{"formula": "magnesium orthostannate", "sg": "Pbam, orthorhombic", "xc": "HSE06 hybrid DFT", "calculated band gap [eV]": 4.8}